Computed values

## Ba3Au2Zn2P4 [P-3m1], neutral Ba vacancy (next to 6 Au and 6 P), 33-atom cell, from the pure elements
PBEsol results
formation energy: 3.3 eV